r²SCAN+rVV10//rev-vdW-DF2 predicts that adsorbed Al(CH3)Cl2 on the Al-terminated ZrAl3(110) slab in the D0₂₃ structure (remark: the same calculation in rev-vdW-DF2 missed its lab check on binding energies) has a free energy of adsorption with harmonic vibrational contributions at 200 °C and 10 Pa of -0.74 eV, a free energy of adsorption with harmonic vibrational contributions at 300 °C and 10 Pa of -0.48 eV and a free energy of adsorption with harmonic vibrational contributions at 400 °C and 10 Pa of -0.22 eV.
optB88-vdW//rev-vdW-DF2 predicts that CH3F on the mixed aluminum/ruthenium-terminated RuAl (110) surface (remark: the same calculation in rev-vdW-DF2 missed its lab check on binding energies) has a free energy of adsorption with harmonic vibrational contributions at 200 °C and 10 Pa of 0.71 eV, a free energy of adsorption with harmonic vibrational contributions at 300 °C and 10 Pa of 0.90 eV and a free energy of adsorption with harmonic vibrational contributions at 400 °C and 10 Pa of 1.10 eV.
optB88-vdW//rev-vdW-DF2 gives C2H4 adsorbed on Al/Cu-terminated θ-CuAl2(101) (remark: the same calculation in rev-vdW-DF2 missed its lab check on binding energies) a free energy of adsorption with harmonic vibrational contributions at 200 °C and 10 Pa of 0.63 eV, a free energy of adsorption with harmonic vibrational contributions at 300 °C and 10 Pa of 0.87 eV and a free energy of adsorption with harmonic vibrational contributions at 400 °C and 10 Pa of 1.12 eV.
optB88-vdW//rev-vdW-DF2 predicts that Al(EtCp)(CH3)2 adsorbed on Al-terminated NiAl(100) (remark: the same calculation in rev-vdW-DF2 missed its lab check on binding energies; an adsorbate's ring lies on the surface, and has nearly left its metal) has a free energy of adsorption with harmonic vibrational contributions at 200 °C and 10 Pa of -1.40 eV, a free energy of adsorption with harmonic vibrational contributions at 300 °C and 10 Pa of -1.06 eV and a free energy of adsorption with harmonic vibrational contributions at 400 °C and 10 Pa of -0.73 eV.